Crystal & Symmetry & Case & Theory & EA [eV] \\
\hline
tetragonal zircon bismuth vanadate & No. 141 & (110) face, 5.2 Å film & DFT (PBEsol) & 4.53 \\